Ag$_{4}$Al$_{3}$ [#146], H$_{i}$ (q = 0), 28-site supercell; LDA; DOS within ~0.4 eV of E$_{F}$ 0.301 states/eV per atom
alpha-B$_{2}$Mo, Nb$_{Mo}$, dopant: Nb, 12.5%; r²SCAN; DOS within ~0.4 eV of E$_{F}$ 0.461 states/eV per atom
AgAl$_{3}$Ta$_{2}$ [#194], Al$_{Ag}$ (q = 0), 36-site supercell; HSE06; DOS within ~0.4 eV of E$_{F}$ 0.227 states/eV per atom
Pb$_{3}$SeZr$_{5}$ [#193], P$_{Se}$, 1/4 substitution; r²SCAN+SOC; DOS within ~0.4 eV of E$_{F}$ 0.474 states/eV per atom
Ge$_{7}$Sn [#146], In$_{Ge}$ (site 1 of 3), 1/28 substitution; HSE06; DOS within ~0.4 eV of E$_{F}$ 0.153 states/eV per atom
Au$_{5}$Cu$_{3}$ [#123], Ag$_{Cu}$ (site 1 of 2), dopant: Ag, 16.7%; LDA; DOS within ~0.4 eV of E$_{F}$ 0.296 states/eV per atom
Zr6NbRh5 [C2/m]; r²SCAN; DOS within ~0.4 eV of E$_{F}$ 0.716 states/eV per atom
CaCo$_{2}$PSi [#107], Co$_{Si}$ (q = 0), 25-site supercell; vdW-DF-cx; DOS within ~0.4 eV of E$_{F}$ 0.686 states/eV per atom
Ba$_{2}$In$_{3}$SnZn$_{4}$ [#115], Al$_{Zn}$ (site 2 of 3), 1/16 substitution; r²SCAN+SOC; DOS within ~0.4 eV of E$_{F}$ 0.386 states/eV per atom
Ag$_{3}$Cu$_{4}$Pt [#25]; WC; DOS within ~0.4 eV of E$_{F}$ 0.274 states/eV per atom
IrNi3Se8, neutral Ir-on-Ni antisite in a sheet, 36-atom cell; r²SCAN; DOS within ~0.4 eV of E$_{F}$ 0.481 states/eV per atom
FePd$_{3}$ [#194], Co$_{Fe}$, 1/6 substitution; r²SCAN; DOS within ~0.4 eV of E$_{F}$ 0.738 states/eV per atom; spin polarisation near the Fermi level -46.17 %; total magnetization of the cell 24.21 μ_B; max. atomic spin moment m$_{s}$ 3.565 μ_B
Ag4TeSe5 [I4/m]; r²SCAN; DOS within ~0.4 eV of E$_{F}$ 0.465 states/eV per atom
Ir$_{3}$Rh$_{2}$ [#139], Cu$_{Rh}$, 1/10 substitution; LDA; DOS within ~0.4 eV of E$_{F}$ 1.110 states/eV per atom
delafossite PdCoO2 [R-3m]; LDA (remark: doubtful: the average over energy may be far from the value at the Fermi level itself, and can even change the other way); DOS within ~0.4 eV of E$_{F}$ 0.348 states/eV per atom
B$_{2}$GdRu$_{3}$ [#191]; HSE06; DOS within ~0.4 eV of E$_{F}$ 0.415 states/eV per atom; spin polarisation near the Fermi level 30.44 %; max. atomic spin moment m$_{s}$ 7.230 μ_B
Ca$_{6}$Mg$_{2}$N [#225], Ca$_{i}$ (q = 0), 36-site supercell; HSEsol; DOS within ~0.4 eV of E$_{F}$ 0.614 states/eV per atom
Al$_{2}$Ca$_{3}$Tl$_{4}$ [#12]; WC; DOS within ~0.4 eV of E$_{F}$ 0.414 states/eV per atom
Ca2Mg3Ir [P63/mmc]; r²SCAN+D3(BJ); DOS within ~0.4 eV of E$_{F}$ 0.557 states/eV per atom
Ag$_{15}$In$_{4}$Sn [#123]; r²SCAN+rVV10; DOS within ~0.4 eV of E$_{F}$ 0.286 states/eV per atom
CaIrLa$_{2}$ [#160], Zr$_{La}$ (site 1 of 2), 1/14 substitution; PBEsol; DOS within ~0.4 eV of E$_{F}$ 1.046 states/eV per atom
Ag$_{5}$CuSc$_{6}$ [#71], O$_{i}$ (q = 0), 24-site supercell; r²SCAN; DOS within ~0.4 eV of E$_{F}$ 0.718 states/eV per atom
MoTe$_{8}$Ti$_{2}$W [#187], Cr$_{W}$, 1/4 substitution; r²SCAN+rVV10; DOS within ~0.4 eV of E$_{F}$ 0.331 states/eV per atom; spin polarisation near the Fermi level -6.88 %; total magnetization of the cell 0.169 μ_B; max. atomic spin moment m$_{s}$ 2.603 μ_B
Pd2AuAgSn4 [P2/m], neutral Pd vacancy (next to 2 Ag and 6 Sn), 32-atom cell; PBEsol; DOS within ~0.4 eV of E$_{F}$ 0.394 states/eV per atom
RhTa$_{5}$ [#65], Rh$_{Ta}$ (q = 0) (next to 2 Rh and 12 Ta), 36-site supercell; PBEsol; DOS within ~0.4 eV of E$_{F}$ 0.787 states/eV per atom
MoNb$_{3}$S$_{7}$Se [#160], Va$_{S}$ (q = 0) (site 1 of 7), 36-site supercell; r²SCAN+SOC; DOS within ~0.4 eV of E$_{F}$ 0.608 states/eV per atom
EuFe2Si2 [I4/mmm], Hf substituting for Eu, 1 in 5; PBEsol (remark: doubtful); DOS within ~0.4 eV of E$_{F}$ 1.659 states/eV per atom; spin polarisation near the Fermi level 58.77 %; total magnetization of the cell 23.29 μ_B; max. atomic spin moment m$_{s}$ 6.548 μ_B
Sc2IrBiO8 [Cmmm]; PBEsol (remark: not the ground state; doubtful: the moment doesn't fit the electron count, so bands are partly filled on this k-mesh); DOS within ~0.4 eV of E$_{F}$ 0.264 states/eV per atom; spin polarisation near the Fermi level -15.71 %; max. atomic spin moment m$_{s}$ 0.748 μ_B
Sc5Ge3 [P63/mcm], In substituting for Sc (8-fold site), 1 in 20; PBEsol; DOS within ~0.4 eV of E$_{F}$ 0.659 states/eV per atom
AgAl$_{3}$Ni$_{2}$ [#156]; r²SCAN; DOS within ~0.4 eV of E$_{F}$ 0.464 states/eV per atom
BaCoSi [#129], Va$_{Si}$ (q = 0), 24-site supercell; PBEsol; DOS within ~0.4 eV of E$_{F}$ 0.865 states/eV per atom; max. atomic spin moment m$_{s}$ 0.000 μ_B; spin polarisation near the Fermi level -0.33 %
Cu$_{4}$Ti$_{3}$ [#139], Sc$_{Ti}$ (10-fold site), 1/15 substitution; BEEF-vdW; DOS within ~0.4 eV of E$_{F}$ 0.589 states/eV per atom; spin polarisation near the Fermi level 2.69 %; total magnetization of the cell 1.326 μ_B; max. atomic spin moment m$_{s}$ 0.261 μ_B